Q: What does MACE-MPA-0 (machine-learned potential) give for Cd3STe2 (P-3m1)?
A: The volume is 26.2 Å³/atom.